Computed values

formula & symmetry & system & theory & remark & result \\
\hline
ordered Mg0.25Zn0.75Pt & I4/mmm & - & SOGGA & - & density of states N(E) averaged over approximately E_F ± 0.2 eV 0.225 states/eV per atom \\
Sc4AlC2Pb & P-6m2 & - & r2SCAN & - & density of states N(E) averaged over approximately E_F ± 0.2 eV 0.294 states/eV per atom; G_Hill 66.50 GPa; Young's modulus (Voigt–Reuss–Hill average) 161.4 GPa; c11 198.2 GPa; c12 57.19 GPa; c13 34.77 GPa \\
GdCoGe3 & I4mm & - & PBEsol+SOC & - & density of states N(E) averaged over approximately E_F ± 0.2 eV 0.413 states/eV per atom; largest atomic spin magnetic moment 6.684 Bohr magnetons; largest absolute orbital contribution to an atom's magnetic moment 0.106 Bohr magnetons \\
NiAu8 & I4/mmm & +2% [100] uniaxial strain & PBEsol & - & density of states N(E) averaged over approximately E_F ± 0.2 eV 0.398 states/eV per atom; strain energy 1.266 meV/atom; σ (uniaxial, tension positive) 1.105 GPa \\
Sc2Ni4AlSi3 & P-4m2 & +3.38% shear, axes [110] and [001] & revTPSS & - & density of states N(E) averaged over approximately E_F ± 0.2 eV 0.569 states/eV per atom \\
SmAlH6 & R-3m & - & PBEsol & - & density of states N(E) averaged over approximately E_F ± 0.2 eV 0.625 states/eV per atom; near-E_F spin polarization 100 %; largest atomic spin magnetic moment 5.115 Bohr magnetons \\
MnPt7 & Cmmm & - & r²SCAN+SOC & - & density of states N(E) averaged over approximately E_F ± 0.2 eV 1.008 states/eV per atom; largest atomic spin magnetic moment 4.007 Bohr magnetons; largest absolute orbital contribution to an atom's magnetic moment 0.028 Bohr magnetons \\
dihafnium selenide (Hf2Se) & P6_3/mmc & - & r2SCAN & - & density of states N(E) averaged over approximately E_F ± 0.2 eV 0.363 states/eV per atom; G_Hill 74.19 GPa; Young's modulus (Voigt–Reuss–Hill average) 185.6 GPa; c11 187.5 GPa; c12 78.79 GPa; c13 82.19 GPa \\
TiSnTaS6 & P3m1 & +1% [11-20] uniaxial strain & N12 & - & density of states N(E) averaged over approximately E_F ± 0.2 eV 0.329 states/eV per atom \\
Ta5Rh & Cmmm & +2% [100] uniaxial strain & LDA & doubtful: the average over energy may be far from the value at the Fermi level itself, and can even change the other way & density of states N(E) averaged over approximately E_F ± 0.2 eV 0.719 states/eV per atom \\
Rb4PtAs2 & R-3m & - & rSCAN & - & density of states N(E) averaged over approximately E_F ± 0.2 eV 0.960 states/eV per atom \\
La5As4Bi & I4/mmm & -3% uniaxial strain along [110], other dimensions held & WC & - & density of states N(E) averaged over approximately E_F ± 0.2 eV 0.104 states/eV per atom \\
Ti5Al & Cmmm & - & WC & doubtful: the average over energy may be far from the value at the Fermi level itself, and can even change the other way & density of states N(E) averaged over approximately E_F ± 0.2 eV 1.307 states/eV per atom \\
ScHfAl4 & F-43m & - & HSE06 & - & density of states N(E) averaged over approximately E_F ± 0.2 eV 0.265 states/eV per atom \\
tungsten monophosphide (WP) & P6_3/mmc & - & HSEsol & - & density of states N(E) averaged over approximately E_F ± 0.2 eV 0.687 states/eV per atom; average v_F 4.787 10⁵ m/s \\
TaRhCoPt & Pmmm & +1% uniaxial strain along [001] & PBEsol & - & density of states N(E) averaged over approximately E_F ± 0.2 eV 0.532 states/eV per atom; average v_F 3.235 10⁵ m/s; near-E_F spin polarization -21.94 %; largest atomic spin magnetic moment 0.685 Bohr magnetons; E_MAE (easy axis > 0) -0.055 meV/atom; magnetocrystalline anisotropy energy density (positive for an easy axis) -0.635 MJ/m³ \\